Computed values

gaseous GeCl3(NEtMe), name: trichloro(ethylmethylamino)germane by binary-encounter-Bethe (BEB) theory on Hartree-Fock orbitals with an ωB97M-V threshold (remark: not checked against measurements) => total electron impact ionisation cross-section at 70 eV 21.3 Å², total electron impact ionisation cross-section at 100 eV 20.7 Å², total electron impact ionisation cross-section at 200 eV 16.3 Å², total electron impact ionisation cross-section at 500 eV 9.48 Å², total electron impact ionisation cross-section at 1000 eV 5.72 Å²
gaseous SnCl3(NMe2), name: trichloro(dimethylamido)tin by binary-encounter-Bethe (BEB) theory on Hartree-Fock orbitals with an ωB97M-V threshold (remark: not checked against measurements) => total electron impact ionisation cross-section at 70 eV 19.4 Å², total electron impact ionisation cross-section at 100 eV 18.7 Å², total electron impact ionisation cross-section at 200 eV 14.7 Å², total electron impact ionisation cross-section at 500 eV 8.49 Å², total electron impact ionisation cross-section at 1000 eV 5.11 Å²
gaseous SiMe3(OiPr), name: isopropoxytrimethylsilane by binary-encounter-Bethe (BEB) theory on Hartree-Fock orbitals with an ωB97M-V threshold (remark: not checked against measurements) => total electron impact ionisation cross-section at 70 eV 20.8 Å², total electron impact ionisation cross-section at 100 eV 20.4 Å², total electron impact ionisation cross-section at 200 eV 16.2 Å², total electron impact ionisation cross-section at 500 eV 9.52 Å², total electron impact ionisation cross-section at 1000 eV 5.77 Å²
gaseous ReF2, name: rhenium difluoride by binary-encounter-Bethe (BEB) theory on Hartree-Fock orbitals with an ωB97M-V threshold (remark: not checked against measurements; Hartree-Fock's electronic state may differ from DFT's) => total electron impact ionisation cross-section at 70 eV 6.43 Å², total electron impact ionisation cross-section at 100 eV 6.65 Å², total electron impact ionisation cross-section at 200 eV 5.86 Å², total electron impact ionisation cross-section at 500 eV 3.76 Å², total electron impact ionisation cross-section at 1000 eV 2.37 Å²
gaseous RuCl2Br, name: bromodichlororuthenium by binary-encounter-Bethe (BEB) theory on Hartree-Fock orbitals with an ωB97M-V threshold (remark: not checked against measurements; Hartree-Fock's electronic state may differ from DFT's) => total electron impact ionisation cross-section at 70 eV 13.8 Å², total electron impact ionisation cross-section at 100 eV 13.3 Å², total electron impact ionisation cross-section at 200 eV 10.5 Å², total electron impact ionisation cross-section at 500 eV 6.16 Å², total electron impact ionisation cross-section at 1000 eV 3.73 Å²
gaseous AuCl(C2H4), name: chloro(ethylene)gold by binary-encounter-Bethe (BEB) theory on Hartree-Fock orbitals with an ωB97M-V threshold (remark: not checked against measurements; Hartree-Fock's electronic state may differ from DFT's) => total electron impact ionisation cross-section at 70 eV 14.0 Å², total electron impact ionisation cross-section at 100 eV 13.7 Å², total electron impact ionisation cross-section at 200 eV 11.0 Å², total electron impact ionisation cross-section at 500 eV 6.51 Å², total electron impact ionisation cross-section at 1000 eV 3.97 Å²
gaseous TiCp(OH)3, name: (cyclopentadienyl)trihydroxotitanium by binary-encounter-Bethe (BEB) theory on Hartree-Fock orbitals with an ωB97M-V threshold (remark: not checked against measurements; Hartree-Fock's electronic state may differ from DFT's) => total electron impact ionisation cross-section at 70 eV 18.2 Å², total electron impact ionisation cross-section at 100 eV 18.2 Å², total electron impact ionisation cross-section at 200 eV 15.2 Å², total electron impact ionisation cross-section at 500 eV 9.23 Å², total electron impact ionisation cross-section at 1000 eV 5.69 Å²